Simulation summary

formula, symmetry, case, functional, remark, result
Mg₄Mo₂O₉, C2/c, -, HSEsol, the magnetic order is undecided, maximum atomic magnetic moment μ_max 0.45 μ_B; μ_0M 0.15 T; ferromagnetic stabilization energy relative to the lowest competing magnetic order 0.0 meV per magnetic atom
Sn(OH)Br, C2/m, -, r2SCAN+rVV10, -, atomic volume 18.4 Å^3/atom
YAu3Ga2, C2/m, -, r²SCAN, -, magnetic moment 0.00 μ_B/atom
KAgNb4P2S20, P1, -, HSEsol, -, magnetic moment 0.00 μ_B/atom
Ra2MnS3, Pnma, -, r2SCAN+rVV10, -, atomic volume 28.8 Å^3/atom
PtAg, P6̄m2, -, r2SCAN+rVV10, -, enthalpy of formation -0.07 eV atom⁻¹
Ca₆MgAg₂, Immm, -, r²SCAN, -, enthalpy of formation -0.17 eV atom⁻¹
AgGaSnS₄, I4̄, -, HSE, -, calculated minimum vertical gap between the valence and conduction bands 2.59 eV
BaSrO₂, R3̄m, -, vdW-DF3-opt2, -, mass density 5.63 g cm⁻³; energy relative to competing phases 21 meV atom⁻¹
Al₂GeS, I4̄2d, "temperature: 600, carriers: holes, doping: 19", r²SCAN, -, "μ_h (AMSET, 600 K, second-best axis) 15 cm² V⁻¹ s⁻¹; POP share of the total hole scattering rate at 600 K (pure crystal) 90 %; intrinsic hole–polar-phonon scattering rate at 600 K 81.4 per ps; μ_h (p = 10¹⁹ cm⁻³, 600 K, AMSET) 12 cm² V⁻¹ s⁻¹; AMSET electrical conductivity at 600 K for a hole concentration of 10¹⁹ cm⁻³ 19 S/cm; AMSET best-axis power factor S²σ at optimal hole doping at 600 K 42.9 μW/(cm K²)"
ErMnAl, Imma, (211) surface, r²SCAN, -, work function 3.78 eV
β-GeS₂, P2₁/c, -, "a photodiode's simulation (drift-diffusion, with HSE06's gap and AMSET on r2SCAN's bands)", -, PD bandwidth 0.55 GHz; efficiency-bandwidth product 0.08 GHz; saturation photocurrent per unit area 91.0 A/cm²; quantum efficiency under 355 nm illumination 15 %
YSc(BO3)2, R-3, (10-14) surface, r²SCAN, -, surface formation energy 0.93 J/m^2
ScPt₈P₂, C2/m, -, r²SCAN, -, enthalpy of formation -0.63 eV atom⁻¹
HfMn3Pd12, P4/mmm, (201) surface, r²SCAN, -, surface formation energy 1.82 J/m^2
MgGa₂SiN₄, Pmn2₁, -, "Meep, on r2SCAN+rVV10 with the gap of HSE06", -, extinction ratio of the wire grid at 193 nm 10.2 dB; transmittance of the wire-grid polariser at a wavelength of 193 nm 37 %